formula; space group; system; theory; remark; result
Ba2GeTe3; P-3m1; -; mBEEF; -; volume 38.4 Å^3/atom
HfGeO4 (hafnium germanate); No. 115; -; SevenNet-l3i5 (machine-learned potential); -; lowest q = 0 optical phonon frequency ν_opt (minus sign if imaginary) -79.61 cm⁻¹
MnCu4S5; I-4; -2% biaxial strain in the (001) plane; HSE06; -; theoretical band gap E_g 0.00 eV
Cu4 Ti5 W1; No. 123; -; MACE-MPA-0 (machine-learned potential); -; bulk modulus 122 GPa
Nb1 Si2 Ta1 Y2; No. 115; -; MS1; -; volume 20.7 Å^3/atom
Hg2 Mg3 S4 Se2 Zn1; No. 1; -; PBEsol+U; -; theoretical band gap E_g 1.48 eV
Ca1 O4 Sn1 Zn2; No. 25; -; revM06; -; theoretical lowest direct bandgap 4.467 eV
Al2 C2 Nb3 W1; No. 156; -; HSE12s; without LO-TO splitting; highest optical phonon frequency at Γ 681 cm⁻¹
Hf1 Pb1 Se3; No. 221; -; r2SCAN; -; theoretical lowest direct bandgap 0.619 eV
Cu3 Ni1 Pt2; No. 156; -; LDA; -; "electronic DOS in a window of about ±0.2 eV centered on the Fermi energy 0.902 states/eV per atom; spin polarisation near the Fermi level -38.67 %; largest local spin magnetic moment μ_spin 0.371 Bohr magnetons"
Ta3B4; Immm; -; MS-PBEl; -; electronic DOS in a window of about ±0.2 eV centered on the Fermi energy 0.262 states/eV per atom
Cd5 S7 Te1 Zn3; No. 8; -; TASK; -; theoretical lowest direct bandgap 2.493 eV
O4 Sc6 Te1; No. 12; -; r²SCAN+rVV10; -; volume 14.5 Å^3/atom
Mg4 O8 Ti1 Zr1; No. 2; -; HSE06+BSE; -; "binding energy of the lowest Q = 0 exciton 1.333 eV; spectral position of the lowest-energy bright exciton 3.743 eV; index of refraction at 589 nm (excitons included) 2.009"
ordered Pt2Al2.5In0.5; No. 8; -; r2SCAN; -; electronic DOS in a window of about ±0.2 eV centered on the Fermi energy 0.167 states/eV per atom
Ga1 Pd6 W1; No. 123; (100) plane strained biaxially by +2%; HSE06; -; electronic DOS in a window of about ±0.2 eV centered on the Fermi energy 0.372 states/eV per atom